DFT results

1. α-cristobalite SiO2(101) with 4.9 single Si-OH groups per nm², reaction O-SiH2(NHtBu)* + OH → O-SiH2(OH)* + NHtBu (ligand's substitution by a radical; following O-H* + SiH2(NHtBu)2 → O-SiH2(NHtBu)* + tBuNH2; the grafted Si is bonded to one O of the surface), 1.63 nm² supercell: r2SCAN+rVV10 (remark: not checked against measurements) energy of reaction between isolated reactants and isolated products -0.73 eV, reaction energy for the lowest-energy site found, between separated reactants and separated products -1.15 eV, ΔE_rxn from the separated reactants to the adsorbed products, prior to desorption -1.63 eV, E_des (product) 0.91 eV
2. I atom transfer from adsorbed SiIN(CH3)2 to the Si-terminated Mo5Si3(110) surface, leaving SiN(CH3)2*: optB88-vdW//rev-vdW-DF2 (remark: not checked against measurements) reaction energy with each species adsorbed separately -0.78 eV
3. the reaction SiH2I2* → SiHI2* + H* on Si-terminated Mo3Si(110) precovered with 3.7 PF3 per nm², 1.35 nm² cell: RPBE//rev-vdW-DF2 (remark: not checked against measurements; the layer rearranges into a higher form than its reference, and a lower one may exist; an adsorbed state may be short-lived) reaction energy with each species adsorbed separately -0.44 eV
4. amorphous HfSiO4, reaction Si-O + CH3OH → Si-OCH3 + H-O of one molecule with one Si-O bond, at one 1.6 Å bond picked for a low transition state, with the attacked Si bonded to 4 O, and the leaving O to 2 Si at an angle of 130° to the bond: PBE0-D3(BJ) on r2SCAN+rVV10 geometries (remark: the same calculation in r2SCAN+rVV10 missed its lab check on reaction energies; a learned potential made the glass; the search is unsure in glasses with a metal; the molecule splits at another bond first; the attacked bond doesn't fully break) reaction energy relative to the gas-phase molecule and the pristine glass (negative = exothermic) -0.80 eV
5. SiBr2I2* dissociation to SiBr2I* + I* over Si-terminated TiSi(210) (lattice constants b < c < a): r2SCAN+rVV10//rev-vdW-DF2 (remark: not checked against measurements; an adsorbate has partly split) reaction energy with each species adsorbed separately -0.89 eV
6. I atom transfer from adsorbed AlH2I to the Al-terminated NiAl(100) surface, leaving AlH2*: r2SCAN+rVV10//rev-vdW-DF2 (remark: this method puts whole depositions too far uphill) reaction energy with each species adsorbed separately -0.29 eV
7. Ge(111) surface with each topmost Ge atom bonded to one H atom, etch step (*Ge)GeF3 + HCl(g) → *GeH + GeClF3(g) (HCl breaking the last Ge-Ge back bond; once the site has reacted with 2 HF), cell area 1.25 nm²: HSE06-D3(BJ)//r2SCAN+rVV10 with a ωB97M-V cluster correction (remark: not checked against measurements; may include the relief of strain in an etched pit) E(separated products) − E(separated reactants) -0.03 eV, ΔE (separated reactants → adsorbed products) -0.39 eV, energy required to desorb the volatile reaction product 0.36 eV
8. CH2CH* + O* → C2H2* + OH* on Rh(100): rev-vdW-DF2 (remark: not checked against measurements) reaction energy with each species adsorbed separately -0.63 eV
9. H2O(ads) → OH(ads) + H(ads) on Me-amd-precovered (3.1 nm⁻²) Ru(0001), 1.59 nm² cell, Me-amd: N,N'-dimethylacetamidinate: rev-vdW-DF2 (remark: not checked against measurements) reaction energy with each species adsorbed separately -0.59 eV
10. otherwise clean Si(001)-2×1 at ε∥ = +1.5%, reaction SiH2* → SiH* + H* (decomposition of an adsorbed fragment; the group's H moves to a surface Si atom that is two bonds from its site) bridging the two atoms of one dimer (Si and Si), 2.44 nm² supercell: RPBE//r2SCAN+rVV10 (remark: not checked against measurements; the path was followed in a higher electronic state) energy change of the reaction 0.19 eV
11. reaction Hf(NH3)CpCl3* → HfCpCl3* + NH3* on Hf/N-terminated HfN(100): RPBE//rev-vdW-DF2 (remark: this method puts whole depositions too far uphill; an adsorbate's ring lies on the surface, and has nearly left its metal) reaction energy with each species adsorbed separately -0.22 eV
12. the reaction Zn(Me-amd)* → Zn* + Me-amd* on Co(0001), Me-amd: N,N'-dimethylacetamidinate: RPBE//rev-vdW-DF2 (remark: this method puts whole depositions too far uphill) reaction energy with each species adsorbed separately -0.11 eV
13. NHN* → N2* + H* on Ir(100): RPBE//rev-vdW-DF2 (remark: not checked against measurements) reaction energy with each species adsorbed separately -0.79 eV
14. reaction H2* → 2 H* on Al/Cu-terminated θ-CuAl2(101): RPBE//rev-vdW-DF2 (remark: not checked against measurements) reaction energy with each species adsorbed separately -0.34 eV
15. La2O3 (amorphous), reaction La-O + HCl → La-Cl + H-O of one molecule with one La-O bond, one representative bond of length 2.46 Å between the attacked La (bound to 7 O) and the departing O (bound to 4 La, at 104°, 106° and 135° to the bond): r2SCAN on r2SCAN+rVV10 geometries (remark: the same calculation in r2SCAN+rVV10 missed its lab check on reaction energies; a learned potential made the glass; other bonds change too; the search is unsure in glasses with a metal; the molecule falls apart with no barrier; the attacked bond doesn't fully break; includes a lasting rearrangement of the glass) reaction energy relative to the gas-phase molecule and the pristine glass (negative = exothermic) -1.11 eV
16. amorphous hydrogenated silicon-rich nitride (SiN:H) with 13 atomic percent hydrogen (simulation cell Si52N56H16), reaction Si-H + NH3 → Si-NH2 + H2 of one molecule with one Si-H bond, lowest-lying among such bonds considered: PBE0-D3(BJ) on r2SCAN+rVV10 geometries (remark: the same calculation in r2SCAN+rVV10 missed its lab check on reaction energies; the glass is a bond-switching model) final-state energy relative to the free reactant molecule and pristine glass (by-product in the gas phase, negative if exoergic) -0.79 eV
17. the reaction Mo(N(CH3)2)4* → Mo(N(CH3)2)3* + N(CH3)2* on Mo(321) precovered with 7.2 C per nm², 1.67 nm² cell: r2SCAN+rVV10//rev-vdW-DF2 (remark: this method puts whole depositions too far uphill; the surface itself rearranges; an adsorbed state may be short-lived) reaction energy with each species adsorbed separately -2.78 eV
18. reaction Al(CH3)2(Cp)* → Al(CH3)(Cp)* + CH3* on Al-terminated Ni2Al3(10-11): RPBE//rev-vdW-DF2 (remark: this method puts whole depositions too far uphill; an adsorbate's ring lies on the surface, and has nearly left its metal) reaction energy with each species adsorbed separately -0.32 eV
19. the reaction SiH2Cl2* → SiH2Cl* + Cl* on Si-terminated tetragonal WSi2(112) precovered with 4.8 CH3 per nm², 1.24 nm² cell: r2SCAN+rVV10//rev-vdW-DF2 (remark: not checked against measurements; the surface itself rearranges; the layer rearranges into a higher form than its reference, and a lower one may exist) reaction energy with each species adsorbed separately 0.48 eV
20. reaction cyclo[C(CH3)(NCH3)N(CH3)SiH]* → SiHN(C(CH3)(NCH3))(CH3)* on Ni/Si-terminated NiSi(010) (axes b < a < c): r2SCAN+rVV10//rev-vdW-DF2 (remark: not checked against measurements) reaction energy with each species adsorbed separately -0.70 eV
21. reaction H2* → 2 H* on Si-terminated IrSi(011) (axes b < a < c) precovered with 12.7 H per nm², supercell area of 1.57 nm²: RPBE//rev-vdW-DF2 (remark: not checked against measurements) reaction energy with each species adsorbed separately -0.26 eV
22. reaction ZrCp2Cl2* + AlCl3* → ZrCp2Cl* + AlCl4* on Al-terminated D023-ZrAl3(110): optB88-vdW//rev-vdW-DF2 (remark: this method puts whole depositions too far uphill) reaction energy with each species adsorbed separately -0.07 eV
23. MgAl2O4 (amorphous), reaction Mg-O + HF → Mg-F + H-O of one molecule with one Mg-O bond, for one 2.01 Å bond chosen for a low-energy transition state, attacked Mg bonded to 5 O, leaving O bonded to 2 Al and 1 Mg at 98° and 151° to that bond: PBE0-D3(BJ) on r2SCAN+rVV10 geometries (remark: the same calculation in r2SCAN+rVV10 missed its lab check on reaction energies; a learned potential made the glass; other bonds change too; the search is unsure in glasses with a metal; the attacked bond doesn't fully break) reaction energy relative to the gas-phase molecule and the pristine glass (negative = exothermic) -0.93 eV
24. elementary step Si2H6* → 2 SiH3* on a NiSi2(111) slab with Si termination and 5.2 CH2CHCH2/nm² precoverage, supercell area of 1.15 nm²: rev-vdW-DF2 (remark: not checked against measurements; the surface itself rearranges; the layer rearranges into a lower form than its reference; the layer has a lower arrangement that the search missed; the search may have missed a lower arrangement of the layer) reaction energy with each species adsorbed separately 0.00 eV
25. hydroxylated α-Al2O3(0001), with 15.3 bridging OH per nm², reaction O-AlMeCl* + O3 → O-AlCl(OOOMe)* (oxidant's insertion; following O-H* + AlMe2Cl → O-AlMeCl* + CH4; the grafted Al is bonded to one O and two OH of the surface), 1.37 nm² cell: rev-vdW-DF2//r2SCAN+rVV10 (remark: not checked against measurements) energy of reaction, from isolated reactants to product -3.31 eV, ΔE_rxn from the separated reactants to the product, at the most favourable site found -3.48 eV
26. the reaction SiHCl3* → SiHCl2* + Cl* on Co/Si-terminated CoSi(100) precovered with 1.9 (EtCp) per nm², 1.56 nm² cell: rev-vdW-DF2 (remark: not checked against measurements; it may split as it lands) reaction energy with each species adsorbed separately -1.22 eV
27. reaction AlH(CH3)2* → AlH(CH3)* + CH3* on Al-terminated RuAl(100) precovered with 1.9 dmbd per nm², 1.61 nm² cell, dmbd: 2,3-dimethylbutadiene: r2SCAN+rVV10//rev-vdW-DF2 (remark: this method puts whole depositions too far uphill; the program warned about an electronic state) reaction energy with each species adsorbed separately 0.09 eV
28. SiIN(CH3)2* → N(CH3)2* + SiI* on Si/Ti-terminated Ti5Si3(0001): RPBE//rev-vdW-DF2 (remark: not checked against measurements; the program warned about an electronic state) reaction energy with each species adsorbed separately 0.37 eV
29. TeO2 (amorphous), reaction Te-O + H2O → Te-OH + H-O of one molecule with one Te-O bond, single 2.11 Å bond picked for low TS energy, attacked Te 4-fold coordinated by O, leaving O 2-fold coordinated by Te, bond angle at that O 125°: PBE0-D3(BJ) on r2SCAN+rVV10 geometries (remark: the same calculation in r2SCAN+rVV10 missed its lab check on reaction energies; a learned potential made the glass; other bonds change too) reaction energy relative to the gas-phase molecule and the pristine glass (negative = exothermic) 0.06 eV
30. Ga2O3 (amorphous), reaction Ga-O + HCl → Ga-Cl + H-O of one molecule with one Ga-O bond, single site chosen for a low-energy TS and product: bond length 1.79 Å, Ga under attack bound to 4 O, departing O bound to 2 Ga with a bond angle of 103°: PBE0-D3(BJ) on r2SCAN+rVV10 geometries (remark: the same calculation in r2SCAN+rVV10 missed its lab check on reaction energies; a learned potential made the glass; other bonds change too; the search is unsure in glasses with a metal; the molecule falls apart with no barrier; the attacked bond doesn't fully break) reaction energy relative to the gas-phase molecule and the pristine glass (negative = exothermic) -1.65 eV
31. amorphous Si28B6P4O75 (BPSG, 3 B : 2 P : 14 Si), reaction P-O + HCl → P-Cl + H-O of one molecule with one P-O bond, one typical scissile bond of 1.57 Å, first coordination shell of the attacked P: 4 O, of the leaving O: 1 P and 1 Si subtending 123°: r2SCAN on r2SCAN+rVV10 geometries (remark: the same calculation in r2SCAN+rVV10 missed its lab check on reaction energies; the glass is a bond-switching model) reaction energy relative to the gas-phase molecule and the pristine glass (negative = exothermic) 0.95 eV
32. BSG oxide with a 4:15 B-to-Si atomic ratio (simulation cell Si30B8O72), reaction Si-O + NH3 → Si-NH2 + H-O of one molecule with one Si-O bond, typical-bond average, N = 3: rev-vdW-DF2 on r2SCAN+rVV10 geometries (remark: the same calculation in r2SCAN+rVV10 missed its lab check on reaction energies; the glass is a bond-switching model) reaction energy relative to the gas-phase molecule and the pristine glass (negative = exothermic) 0.91 eV